DFT results

Pd3AgBi (P21/m, monoclinic), gap: HSE06, wavelength: 193, period: 100, width: 30, height: 150 by r2SCAN+rVV10, with independent particles -> optical constant n of the film at a wavelength of 193 nm 1.45, extinction coefficient κ of the film at a wavelength of 193 nm 1.57